- (110) FeHfScMg surface in P4mm, tetragonal, 10.8 Å thin film: mTASK near-Fermi-level density of states (DOS, window half-width ≈ 0.2 eV) 0.424 states/eV per atom
- (110) AgScFr2Cl6 surface in Fm-3m, cubic, 14.7 Å thin film: HISS+SOC theoretical band-gap energy 5.44 eV